* reaction Ru(PhEt)(chd)* → Ru(chd)* + PhEt* on Ru(10-15) precovered with 5.9 NH per nm², 1.69 nm² cell, PhEt: ethylbenzene, chd: 1,3-cyclohexadiene: rev-vdW-DF2 (remark: this method missed its lab check on clean surfaces' barriers; the layer rearranges into a higher form than its reference, and a lower one may exist; the search may have missed a lower arrangement of the layer) energy of the transition state relative to the gas-phase reactant -2.49 eV
* the reaction BH3* → BH2* + H* on Mo(110) precovered with 2.3 acac per nm², 1.75 nm² cell, acac: acetylacetonate: r2SCAN+rVV10//rev-vdW-DF2 (remark: the same calculation in rev-vdW-DF2 missed its lab check on clean surfaces' barriers; the layer has a lower arrangement that the search missed; the barrier may be too high, as the path starts above the reactants' lowest state; any barrier to entering the layer is left out) energy of the transition state relative to the gas-phase reactant -2.86 eV
* reaction Ir(acac)3* → Ir(CH3C(O)CC(CH3)O)(acac)2* + H* on Ir(111) precovered with 3.7 CO per nm², 1.61 nm² cell, acac: acetylacetonate: rev-vdW-DF2 (remark: this method missed its lab check on clean surfaces' barriers; any barrier to entering the layer is left out) energy of the transition state relative to the gas-phase reactant -1.11 eV
* HI(ads) → H(ads) + I(ads) on Rh(111) at 7.0 nm⁻² Cl precoverage, 1.01 nm² cell: r2SCAN+rVV10//rev-vdW-DF2 (remark: the same calculation in rev-vdW-DF2 missed its lab check on clean surfaces' barriers; any barrier to entering the layer is left out; the slab's lower magnetic state isn't used) energy of the transition state relative to the gas-phase reactant -0.23 eV